{"formula": "ordered Mg0.25Hg0.5Zn0.25Te", "sg": "Pmm2", "xc": "GGA-PBEsol", "lowest optical phonon frequency at Γ (imaginary shown as negative) [cm^-1]": 19.21}
{"formula": "orthorhombic dicalcium silicide", "case": "uniaxially strained by -2% along [010]", "xc": "GGA-PBEsol", "lowest optical phonon frequency at Γ (imaginary shown as negative) [cm^-1]": 93.93}
{"formula": "Al5 O8 Zn1", "sg": "F-43m", "xc": "MACE-MPA-0 (machine-learned potential)", "lowest optical phonon frequency at Γ (imaginary shown as negative) [cm^-1]": 198.1}
{"formula": "O6 Pb1 Ru2 Sr1", "sg": "I-42m", "xc": "MACE-MPA-0 (machine-learned potential)", "lowest optical phonon frequency at Γ (imaginary shown as negative) [cm^-1]": -86.41}
{"formula": "Ga1 In2 P3", "sg": "Imm2", "xc": "r²SCAN", "lowest optical phonon frequency at Γ (imaginary shown as negative) [cm^-1]": 70.38}
{"formula": "Li2Be2GeS", "sg": "P4mm", "xc": "GGA-PBE", "lowest optical phonon frequency at Γ (imaginary shown as negative) [cm^-1]": -94.61}
{"formula": "InGa3TeSe3", "sg": "P3m1", "case": "+1.5% biaxial strain in the (0001) plane", "xc": "r2SCAN+rVV10", "lowest optical phonon frequency at Γ (imaginary shown as negative) [cm^-1]": 17.99}
{"formula": "LaI2", "case": "sheet", "xc": "GGA-PBEsol", "lowest optical phonon frequency at Γ (imaginary shown as negative) [cm^-1]": 71.51}
{"formula": "ordered W0.5Mo0.5Al5", "sg": "P312", "xc": "EAM (force field)", "lowest optical phonon frequency at Γ (imaginary shown as negative) [cm^-1]": 46.15}
{"formula": "BaCaNI", "sg": "Pmm2", "xc": "PET-OMAD-S (machine-learned potential)", "lowest optical phonon frequency at Γ (imaginary shown as negative) [cm^-1]": 27.81}
{"formula": "La2RuScO6", "sg": "I4/m", "xc": "MACE-MPA-0 (machine-learned potential)", "lowest optical phonon frequency at Γ (imaginary shown as negative) [cm^-1]": -125.0}
{"formula": "Hf1 Nb1 O8 Si2", "sg": "P-4m2", "xc": "MACE-MPA-0 (machine-learned potential)", "lowest optical phonon frequency at Γ (imaginary shown as negative) [cm^-1]": -167.3}
{"formula": "PdTe2", "sg": "P-3m1", "xc": "PET-MAD-S 1.6 (machine-learned potential)", "lowest optical phonon frequency at Γ (imaginary shown as negative) [cm^-1]": 79.58}
{"formula": "Fe5 Pd4 Pt1", "sg": "P4/mmm", "xc": "PET-OMat-S (machine-learned potential)", "lowest optical phonon frequency at Γ (imaginary shown as negative) [cm^-1]": 48.33}
{"formula": "Ba1 Bi1 Li1", "sg": "P-62m", "case": "uniaxially strained by +1% along [0001]", "xc": "SevenNet-0 (machine-learned potential)", "lowest optical phonon frequency at Γ (imaginary shown as negative) [cm^-1]": 15.20}
{"formula": "GeZn5O6", "sg": "P3m1", "xc": "SevenNet-0 (machine-learned potential)", "lowest optical phonon frequency at Γ (imaginary shown as negative) [cm^-1]": -28.03}